At the DFT-r2SCAN level, the (100) surface of Cu3InSe4 [I-42m] (8.4 Å film) shows a surface energy of 0.75 J/m². At the vdW-DF-cx level, the (010) surface of NiWO4 [P21/c] (4.7 Å film) (remark: doubtful: it includes the strain energy of another functional's geometry) shows a surface energy of 0.91 J/m². At the DFT-PBEsol level, the (100) facet of BaPdO$_{3}$ [C2/m] (t$_{film}$ = 14.6 Å) shows a surface energy of 0.44 J/m². At the PET-OMat-S (machine-learned potential) level, the (100) surface of InAl2P2Sb [Imm2] (12.3 Å film) shows a surface energy of 0.52 J/m². At the DFT-PBEsol level, the (010) facet of InAlN$_{2}$ [Pna2$_{1}$] (t$_{film}$ = 16.6 Å) shows a surface energy of 1.88 J/m². According to r2SCAN+SOC, the (100) facet of Hf$_{2}$Nb$_{3}$TiC$_{6}$ [C2/m] (t$_{film}$ = 9.5 Å) (remark: doubtful: it includes the strain energy of another functional's geometry) has a surface energy of 3.61 J/m². According to DFT-PBEsol, the (110) facet of Co$_{2}$Ni [I4/mmm] (t$_{film}$ = 3.4 Å) has a surface energy of 2.81 J/m². At the PET-MAD-S 1.6 (machine-learned potential) level, the (11$\bar{2}$0) facet of MgTi$_{2}$C [R$\bar{3}$m] (t$_{film}$ = 9.2 Å) shows a surface energy of 2.30 J/m². At the DFT-PBEsol level, the (001) facet of BaNiSi [Cmce] (t$_{film}$ = 11.3 Å) shows a surface energy of 1.26 J/m². According to DFT-r2SCAN, the (001) facet of ScZr$_{2}$P [Cmcm] (t$_{film}$ = 12.5 Å) has a surface energy of 2.12 J/m². At the PET-OMat-S (machine-learned potential) level, the (100) facet of Mg$_{2}$Rh$_{2}$Zn [P4/mbm] (t$_{film}$ = 12.9 Å) shows a surface energy of 1.59 J/m². At the HISS level, the (010) facet of Mg$_{2}$La$_{3}$Au$_{3}$Sn [Amm2] (t$_{film}$ = 13.1 Å) (remark: doubtful: it includes the strain energy of another functional's geometry) shows a surface energy of 1.16 J/m². At the DFT (LDA) level, the (101) facet of V$_{5}$Cr$_{4}$Zn [P4/mmm] (t$_{film}$ = 11.4 Å) (remark: doubtful: it includes the strain energy of another functional's geometry) shows a surface energy of 3.30 J/m². According to DFT-r2SCAN, the (010) surface of MgCd4Se2Te3 [Cm] (4.5 Å film) has a surface energy of 0.27 J/m². According to DFT-PBEsol, the (010) facet of MgZn$_{2}$S$_{3}$ [Imm2] (t$_{film}$ = 17.4 Å) has a surface energy of 0.52 J/m². According to DFT-PBEsol, the (110) facet of Cs$_{2}$TlMnCl$_{6}$ [Fm$\bar{3}$m] (t$_{film}$ = 14.9 Å) has a surface energy of 0.16 J/m². At the DFT-HSE06 level, the (100) facet of Cs$_{2}$TlCl$_{5}$ [I4mm] (t$_{film}$ = 19.3 Å) shows a surface energy of 0.08 J/m². According to r2SCAN+D3(BJ), the (100) facet of V$_{5}$Sn [Cmmm] (t$_{film}$ = 6.5 Å) has a surface energy of 2.85 J/m². According to r2SCAN+SOC, the (010) facet of Mg$_{3}$LaY$_{2}$Ir$_{3}$ [Amm2] (t$_{film}$ = 12.5 Å) (remark: doubtful: it includes the strain energy of another functional's geometry) has a surface energy of 1.32 J/m². According to r2SCAN+D3(BJ)-ATM, the (110) facet of Mg$_{4}$ZnSn$_{3}$ [P4/mmm] (t$_{film}$ = 9.1 Å) has a surface energy of 0.66 J/m². At the DFT-PBEsol level, the (0001) facet of D024 ZrPd$_{3}$ (t$_{film}$ = 16.1 Å) shows a surface energy of 1.90 J/m². According to DFT-PBEsol, the (001) facet of Ti$_{2}$CrCN$_{2}$ [Immm] (t$_{film}$ = 13.3 Å) has a surface energy of 2.75 J/m². According to DFT-r2SCAN, the (110) surface of Rh3Cu7 [C2/m] (10.5 Å film) has a surface energy of 2.04 J/m². According to MACE-MPA-0 (machine-learned potential), the (001) facet of Ni$_{2}$AlP [P2$_{1}$/c] (t$_{film}$ = 7.8 Å) has a surface energy of 1.82 J/m².